Ni2Pd4Ge3 (space group Amm2), +2% biaxial strain in the (001) plane by PBEsol -> average DOS within approximately ±0.2 eV of the Fermi level 0.330 states/eV per atom, total energy per atom referenced to zero strain 5.437 meV atom⁻¹, ⟨σ_∥⟩ (tension positive) 3.317 GPa